Calculated properties

According to r²SCAN+rVV10, the reaction As-Se + HCl → As-Cl + H-Se of one molecule with one As-Se bond in amorphous-phase As₂Se₃ (at one 2.41 Å bond picked as typical, with the attacked As bonded to 3 Se, and the leaving Se to 2 As at an angle of 93° to the bond, with the molecule beside it, before it reacts) (remark: a learned potential made the glass) has an As(attacked)–Se(leaving) distance of 2.45 Å, a distance from the molecule-derived Cl to the attacked As site of 2.94 Å, a distance between the attacking molecule's chlorine and the transferring hydrogen of 1.40 Å and a distance of the transferred hydrogen atom from the leaving selenium atom of 2.00 Å.
According to ωB97M-V//r²SCAN+rVV10, freestanding monolayer h-BN with adsorbed Si₂H₆ (coverage 0.74 per nm², intact) (remark: not checked against measurements) has a binding energy to the surface (negative if bound) of -0.35 eV.
According to PBEsol on r²SCAN+rVV10 geometries, a ferroelectric Pca2_1 HfO₂(001) film sandwiched between Mo(110) electrodes under short-circuit conditions (8 cation planes thick, bcc Mo strained to fit the film, abrupt single-domain model, polarization counted from cubic fluorite, with 1/2 O added for each outermost cation at its top interface, polarized toward the top interface) (remark: not checked against measurements) has a Δ(E_CBM − EF) at the top interface relative to the stoichiometric termination of -0.65 eV.
According to transition-state theory on HSE06-D3(BJ)//r²SCAN+rVV10 with a ωB97M-V cluster correction, the reaction O-SiI3* + NH3 → O-SiI2(NH2)* + HI (co-reactant's ligand exchange; following O-H* + SiI4 → O-SiI3* + HI; the grafted Si is bonded to one O of the surface) on α-cristobalite SiO2(101) with 4.9 single silanols per nm² (1.63 nm² cell) (remark: r2SCAN+rVV10 missed its lab check on barriers) has a log_10 r for barrier crossing from the gas phase (r in s⁻¹ per unoccupied site, p = 1 Torr, T = 100 °C) of 3.0, a log_10 r for barrier crossing from the gas phase (r in s⁻¹ per unoccupied site, p = 1 Torr, T = 200 °C) of 3.0, a log_10 r for barrier crossing from the gas phase (r in s⁻¹ per unoccupied site, p = 1 Torr, T = 300 °C) of 3.0, a log_10 r for barrier crossing from the gas phase (r in s⁻¹ per unoccupied site, p = 1 Torr, T = 400 °C) of 3.1, a log10 k for the surface reaction of the adsorbed reactant (k in s⁻¹, 100 °C) of 6.6 and a log10 k for the surface reaction of the adsorbed reactant (k in s⁻¹, 200 °C) of 8.3.